HSE06+D3 run on ordered CsAgTe0.5S0.5 [Pmma] finished: energy of formation = -0.73 eV/atom
r2SCAN+D4 run on SiS2 [P21/c] finished: energy of formation = -0.75 eV/atom; vs measured: SiS2 (Ibam): formation enthalpy = -250.6 kJ/mol (298 K)
DFT-r2SCAN run on samarium hafnium nitride (Sm2HfN3) [P-3m1] finished: energy of formation = -1.83 eV/atom
r2SCAN+rVV10 run on magnesium cadmium telluride (MgCd2Te3) [P42/mnm] finished: energy of formation = -0.63 eV/atom
DFT-HSE06 run on tantalum oxide (Ta2O5) [C2/m] finished: energy of formation = -2.83 eV/atom; vs measured: Ta2O5 (phase not stated): formation enthalpy = -2100 kJ/mol, or -3.1 eV/atom (298 K)
DFT-HSE06 run on Ag2HgTiO4 [P2/c] finished: energy of formation = -1.23 eV/atom
DFT-r2SCAN run on thulium gallium antimonide (Tm6GaSb2) [P-62m] finished: energy of formation = -0.79 eV/atom
r2SCAN+U run on platinum titanium oxide (PtTi2O6) [P42/mnm] finished: energy of formation = -2.42 eV/atom
DFT-r2SCAN run on BaPbAl4O2(BO3)4 [P-1] finished: energy of formation = -2.82 eV/atom
DFT-r2SCAN run on Pr8CoV3O16(AsO4)4 [Cm] finished: energy of formation = -2.74 eV/atom
DFT-r2SCAN run on calcium lanthanum hafnium oxide (Ca3LaHf4O12) [Pm] finished: energy of formation = -3.62 eV/atom
r2SCAN+rVV10 run on thallium calcium cadmium fluoride (Tl2CaCdF6) [Pmma] finished: energy of formation = -2.79 eV/atom
DFT-r2SCAN run on AcRh2Si2 [I4/mmm] finished: energy of formation = -1.04 eV/atom
DFT-r2SCAN run on Rh4ZnGa2Bi intermetallic [I4/mmm] finished: energy of formation = -0.52 eV/atom
DFT-r2SCAN run on barium nickel carbide (BaNiC2) [P4/mmm] finished: energy of formation = -0.12 eV/atom
DFT-r2SCAN run on Nb2SiP3 [P-4m2] finished: energy of formation = -0.70 eV/atom
DFT-r2SCAN run on barium nickel rhodium phosphide (Ba2NiRhP2) [Cmc21] finished: energy of formation = -1.06 eV/atom
r2SCAN+U+rVV10 run on Ca2CuO2Br2 [P4/mnc] finished: energy of formation = -2.20 eV/atom
HSEsol run on K5Pb3CuI12 [Pm] finished: energy of formation = -1.09 eV/atom
r2SCAN+rVV10 run on In3Te2Se [I4/mmm] finished: energy of formation = -0.43 eV/atom
vdW-DF-cx run on BeGe3N3F5 [P-31m] finished: energy of formation = -1.58 eV/atom
DFT-r2SCAN run on Ti4NiBi2 [I4/mcm] finished: energy of formation = -0.34 eV/atom
DFT-r2SCAN run on potassium scandium hafnium nitride (KSc2Hf2N5) [R-3m] finished: energy of formation = -1.84 eV/atom
DFT-r2SCAN run on praseodymium iridium mercury boride (PrIr4Hg2B2) [P6/mmm] finished: energy of formation = -0.43 eV/atom
DFT-r2SCAN run on K2InCr2HfS8 [C2/m] finished: energy of formation = -1.23 eV/atom
DFT-r2SCAN run on SOD-ZnO finished: energy of formation = -1.53 eV/atom; vs measured: ZnO (zincite, P63mc): formation enthalpy = -348.28 kJ/mol (298 K)
DFT-r2SCAN run on ordered In0.5Al0.5Br2 [Pnna] finished: energy of formation = -1.16 eV/atom
DFT-r2SCAN run on BaSrHfSnO6 [F-43m] finished: energy of formation = -3.07 eV/atom
r2SCAN+rVV10 run on BaB2O4 [Aea2] finished: energy of formation = -2.91 eV/atom
r2SCAN+rVV10 run on calcium magnesium arsenide (Ca3Mg2As3) [P63/mcm] finished: energy of formation = -0.98 eV/atom
DFT-r2SCAN run on Sr3SbBr3 [Pm-3m] finished: energy of formation = -2.04 eV/atom
DFT-PBEsol run on molybdenum chromium arsenide (Mo4CrAs4) [I4/m] finished: energy of formation = -0.29 eV/atom